Computed values

| Formula | System | Functional | Remark | Result |
|---|---|---|---|---|
| splitting of surface-bound BN into adsorbed boron and nitrogen atoms on Ni/Si-terminated NiSi(111) | - | optB88-vdW//rev-vdW-DF2 | not checked against measurements | reaction energy E_rxn, non-interacting separate adsorbates 0.43 eV |
| elementary step NH2* → NH* + H* on NH-precovered Mo(110) (12.5 NH/nm²) | 1.12 nm² cell | RPBE//rev-vdW-DF2 | not checked against measurements; the layer rearranges into a higher form than its reference, and a lower one may exist | reaction energy E_rxn, non-interacting separate adsorbates -0.19 eV |
| reaction Ru(cymene)(tmm)* + O* → Ru(tmm)* + cyclo[C(CH(CH3)2)CH(O)CHC(CH3)CHCH]* on Ru(0001) | cymene: p-cymene, tmm: trimethylenemethane | RPBE//rev-vdW-DF2 | this method puts whole depositions too far uphill | reaction energy E_rxn, non-interacting separate adsorbates -0.69 eV |
| AlCl3* dissociation to AlCl2* + Cl* on the (110) face of the γ phase of TiAl, Al-terminated | - | RPBE//rev-vdW-DF2 | this method puts whole depositions too far uphill | reaction energy E_rxn, non-interacting separate adsorbates 0.14 eV |
| clean (110) surface of tungsten | reaction [CHO2]* + Hf(NMe2)4 → NMe2* + [CHO2]Hf(NMe2)3* (Hf(NMe2)4 = tetrakis(dimethylamido)hafnium) at a full inhibitor layer of HCOOH (bound by HCOOH → CHO2* + ½ H2; 7.4 per nm²), less one molecule per cell,, 1.48 nm² cell | optB88-vdW//r2SCAN+rVV10 | not checked against measurements | energy of the adsorbed products relative to the separated reactants -0.42 eV |
| amorphous HfO2 with 6.7×10¹⁴ OH/cm² | reaction O-H* + Hf(NMe2)4 → O-Hf(NMe2)3* + HNMe2 (Hf(NMe2)4 = tetrakis(dimethylamido)hafnium) at a full inhibitor layer of pyrrole (bound by pyrrole + OH* → C4H4N* + H2O; 3.3 per nm²), less one molecule per cell,, 1.19 nm² cell | rev-vdW-DF2//r2SCAN+rVV10 | not checked against measurements; one patch of a glass that a learned potential made | energy of the adsorbed products relative to the separated reactants -2.01 eV; net reaction energy with reactants and products at infinite separation -0.77 eV |
| Si2* → 2 Si* on Al/Ir-terminated IrAl(110) | - | rev-vdW-DF2 | not checked against measurements | reaction energy E_rxn, non-interacting separate adsorbates -0.77 eV |
| the reaction CH2CCH2* → CH2C* + CH2* on Ni-terminated δ-Ni2Si(100) (axes b < a < c) | - | rev-vdW-DF2 | not checked against measurements | reaction energy E_rxn, non-interacting separate adsorbates 0.41 eV |